AuRh3Y4 in P4/mmm by r2SCAN → lattice constant a 3.427 Å, lattice constant c 14.12 Å
RbLaW2O8 (rubidium lanthanum tungstate) in C2/m by HSE06 → lattice constant a 10.40 Å, lattice constant b 10.93 Å, lattice constant c 7.692 Å, β of the conventional cell 126.1 °
Bi2GeTe4 in R-3m, Mo_Bi, 1 of 8 replaced by r2SCAN+rVV10 → lattice constant a 4.313 Å, lattice constant c 41.75 Å, mean distance from the doped site to its 6 nearest neighbours 2.868 Å, change in volume per atom -1.533 %
As3GeLa2Pd4 in P-4m2 by r2SCAN → lattice constant a 4.396 Å, lattice constant c 10.14 Å
CS15Zn16 in P3m1 by r2SCAN → lattice constant a 7.563 Å, lattice constant c 12.33 Å
MgAg6Bi in P-6m2 by r2SCAN → lattice constant a 6.081 Å, lattice constant c 4.794 Å
FePS in P2_1/c, Si_P, doped with 6.25% silicon by r2SCAN → lattice constant a 5.507 Å, lattice constant b 5.496 Å, lattice constant c 5.548 Å, mean distance from the doped site to its 4 nearest neighbours 2.310 Å, change in volume per atom 0.258 %
Ag5Pd4 in I4/mmm, Cd_Ag (next to 6 Ag and 6 Pd), 1 of 15 replaced by r2SCAN → lattice constant a 8.524 Å, lattice constant c 4.014 Å, mean distance from the doped site to its 12 nearest neighbours 2.851 Å, change in volume per atom 0.412 %
CdSnPSb in I212121, Ga substituting for Sn, 1 in 8 by r2SCAN → lattice constant a 6.113 Å, lattice constant b 6.229 Å, lattice constant c 12.38 Å, mean distance from the doped site to its 4 nearest neighbours 2.533 Å, change in volume per atom -1.593 %
B12BaY in Fm-3m, K_Ba, 1 of 4 replaced by r2SCAN → lattice constant a 8.333 Å, mean distance from the doped site to its 24 nearest neighbours 3.053 Å, change in volume per atom -0.475 %
Sn5GeSi4 in Cm, As substituting for Si (next to 4 Sn), 1 in 12 by r2SCAN → lattice constant a 7.398 Å, lattice constant b 21.32 Å, lattice constant c 4.281 Å, mean distance from the doped site to its 4 nearest neighbours 2.708 Å, change in volume per atom 1.353 %
ZnTa2O6 (zinc tantalate) in Imm2, N_O (site 2 of 3), 1 of 24 replaced by r2SCAN → lattice constant a 5.631 Å, lattice constant b 7.524 Å, lattice constant c 5.142 Å, mean distance from the doped site to its 2 nearest neighbours 1.982 Å, change in volume per atom 0.450 %